DFT results

Formula & Symmetry & Method & Remark & Energy of mixing from CsScTe2 and KScTe2 in the P63/mmc structure [meV/atom] \\
\hline
CsK3Sc4Te8 & Imm2 & BLYP & doubtful: it includes the strain energy of another functional's geometry & 4.942 \\